First-principles data

| Formula | System | Method | Remark | Minimum Ti–Cl bond length [Å] | Longest Ti–Cl bond [Å] | Titanium–oxygen bond distance to the surface [Å] | Vertical position with respect to the top non-H surface atom prior to adsorption [Å] |
|---|---|---|---|---|---|---|---|
| (OH + H)/Ge(100)-(2×1) (one pair per dimer, all OH on one side of the row) | Ti atom (in Cl3Ti; bonded to 3 Cl, and to O of the surface) of the adsorbed product of the step O-H* + TiCl4 → O-TiCl3* + HCl, coverage 0.78 per nm² | r2SCAN+rVV10 | the product may have lower forms | 2.19 | 2.24 | 1.73 | 1.1 |